According to r²SCAN+U, the cesium iron scandium fluoride CsFeScF6 in C2, no. 5 has a heat of formation of -3.4 eV atom⁻¹. At the DFT-r2SCAN level, Ag7Te6F31 in P1, no. 1 shows a heat of formation of -1.9 eV atom⁻¹. According to DFT-r2SCAN, Sc4SnSe3 in I4/mmm has a heat of formation of -1.5 eV atom⁻¹. According to DFT-r2SCAN, NiPd2Au in P4/mmm has a heat of formation of 0.0 eV atom⁻¹. According to r²SCAN+rVV10, RbAlThTe4 in P21/m has a heat of formation of -1.1 eV atom⁻¹. At the DFT-r2SCAN level, SrCdSbH in P3m1, no. 156 shows a heat of formation of -0.7 eV atom⁻¹. According to r²SCAN+rVV10, RbBiSiS4 in P21/c, no. 14 has a heat of formation of -0.9 eV atom⁻¹. At the r²SCAN+U level, the copper nickel manganese oxide CuNiMnO4 in Imma, no. 74 shows a heat of formation of -1.4 eV atom⁻¹. According to DFT-r2SCAN, the barium platinum gold sulfide Ba6PtAu2S in R3, no. 146 has a heat of formation of -1.0 eV atom⁻¹. According to DFT-r2SCAN, the nickel gallium bismuth arsenide Ni7GaBi2As2 in I4/mmm, no. 139 has a heat of formation of -0.2 eV atom⁻¹. At the DFT-r2SCAN level, ordered Hf0.5Ti0.5As in R3m, no. 160 shows a heat of formation of -1.0 eV atom⁻¹. At the DFT-r2SCAN level, the Ta-V-Mo compound Ta2VMo6 in C2/m, no. 12 shows a heat of formation of -0.1 eV atom⁻¹. According to r²SCAN+rVV10, NaAgCdCl4 in Imma has a heat of formation of -1.4 eV atom⁻¹. According to DFT-r2SCAN, the Ti-Ta-W compound TiTa4W in C2/m, no. 12 has a heat of formation of 0.0 eV atom⁻¹. At the DFT-r2SCAN level, the Cr-Fe compound CrFe2 in I4/mmm, no. 139 shows a heat of formation of 0.2 eV atom⁻¹. According to r²SCAN+U, the sodium nickel palladium fluoride Na2NiPdF8 in Cmmm, no. 65 has a heat of formation of -2.2 eV atom⁻¹. At the r²SCAN+rVV10 level, Ca2EuP2 in P-3m1 shows a heat of formation of -1.3 eV atom⁻¹. At the DFT-r2SCAN level, the lanthanum palladium germanide LaPd3Ge in I4mm, no. 107 shows a heat of formation of -0.8 eV atom⁻¹. According to DFT-r2SCAN, the Ba-Au-In compound Ba3Au2In in P4/mmm, no. 123 has a heat of formation of -0.7 eV atom⁻¹. According to DFT-r2SCAN, the Hf-Fe-Sn compound Hf6FeSn2 in P-62m, no. 189 has a heat of formation of -0.3 eV atom⁻¹. According to DFT-r2SCAN, the manganese boride Mn3B in I-4, no. 82 has a heat of formation of -0.1 eV atom⁻¹. At the r²SCAN+rVV10 level, ordered K0.8Na0.2I in R-3m, no. 166 shows a heat of formation of -1.6 eV atom⁻¹. According to DFT-r2SCAN, HgIr(PO4)2 in C2/m has a heat of formation of -1.6 eV atom⁻¹. At the r²SCAN+U level, the cesium sodium neptunium fluoride Cs2NaNpF6 in Fm-3m, no. 225 shows a heat of formation of -3.4 eV atom⁻¹. At the DFT-r2SCAN level, YIrH5 in Immm shows a heat of formation of -0.6 eV atom⁻¹. According to DFT-r2SCAN, Fe3NiSb4 in P2/m has a heat of formation of 0.0 eV atom⁻¹. According to r²SCAN+rVV10, Rb3HSe in Pm-3m has a heat of formation of -0.8 eV atom⁻¹. At the DFT-r2SCAN level, the sodium yttrium actinium sulfide Na3Y2AcS6 in C2/m, no. 12 shows a heat of formation of -2.1 eV atom⁻¹. According to DFT-r2SCAN, the Ba-Mn-Sn compound BaMn2Sn2 in I4/mmm, no. 139 has a heat of formation of -0.4 eV atom⁻¹. According to r²SCAN+rVV10, La6As2N in P21/c, no. 14 has a heat of formation of -1.1 eV atom⁻¹. At the r²SCAN+rVV10 level, the lanthanum cobalt antimonide La3CoSb in Pm-3m, no. 221 shows a heat of formation of -0.6 eV atom⁻¹. At the r²SCAN+rVV10 level, the chromium telluride CrTe5 in P2/m, no. 10 shows a heat of formation of -0.1 eV atom⁻¹.